pristine monoclinic HfO2(-111), F atom (bonded to Mo; F-Mo 1.82 Å; one of 2 alike) of intact adsorbed MoF6, coverage 0.76 per nm² by r2SCAN ΔSCF on r2SCAN+rVV10 geometries (remark: not checked against measurements; at best metastable, as a reacted form is lower) => F 1s CLS in the initial-state approximation, relative to F bonded to Mo in isolated MoF6 molecules -0.44 eV
bare α-Al2O3(0001), F atom (in F5Mo; bonded to Mo; one of 2 alike) of the adsorbed product of the step MoF6 → MoF5* + F*, coverage 0.73 per nm² by r2SCAN ΔSCF on r2SCAN+rVV10 geometries (remark: not checked against measurements; the product may have lower forms) => F 1s CLS in the initial-state approximation, relative to F bonded to Mo in isolated MoF6 molecules -1.77 eV
NH2- and NH-covered beta-phase Si3N4(0001) (6.0 and 6.0 per nm², respectively), F atom (in F4H2MoN; bonded to Mo) of the adsorbed product of the step N-MoF5* + NH3 → N-MoF4(NH2)* + HF (earlier: MoF6 binds at N-H and loses F as HF), coverage 0.67 per nm² by r2SCAN ΔSCF on r2SCAN+rVV10 geometries (remark: not checked against measurements; the product may have lower forms) => F 1s CLS in the initial-state approximation, relative to F bonded to Mo in isolated MoF6 molecules -5.09 eV
bare TiN(100), F atom (in C4F5; bonded to C; one of 4 alike) of reacted hexafluorobutadiene (split into C4F5 (on Ti) and F (on Ti)), coverage 0.86 per nm² by r2SCAN ΔSCF on r2SCAN+rVV10 geometries (remark: not checked against measurements; other products may be lower) => initial-state part of the F 1s shift (relative to F bonded to C in gaseous C4F6, 1.31 Å from its heavy neighbour, after adding the adsorbate-free surface's work function) -1.84 eV